| Compound | Case | Theory | Mean lateral stress (at the highest normal stress, tension positive) [GPa] | Shear stress on the boundary plane (at the highest normal stress) [GPa] |
|---|---|---|---|---|
| the Σ7 (321)[-111] symmetric tilt grain boundary in fcc Al | pulled along its normal at 0 K with the lateral lattice held, 52-site bicrystal 4.9 Å across at its narrowest with boundaries 14 Å apart, 450 eV cutoff | r2SCAN meta-GGA | 6.3 | 0.0 |
| fcc Ir bicrystal with substitutional Th at its Σ5 (210)[001] symmetric tilt boundary | one Th atom per 0.17 nm² of GB area, tension normal to the GB at 0 K, lateral lattice parameters fixed, 30-site bicrystal, minimum width 3.9 Å, GB spacing 13 Å | r2SCAN meta-GGA | 10.9 | 0.0 |
| fcc Cu bicrystal with substitutional Pb at its Σ5 (210)[001] symmetric tilt boundary | one Pb atom per 0.14 nm² of GB area, tension normal to the GB at 0 K, lateral lattice parameters fixed, 30-site bicrystal, minimum width 3.6 Å, GB spacing 12 Å | r2SCAN meta-GGA | 6.4 | 0.0 |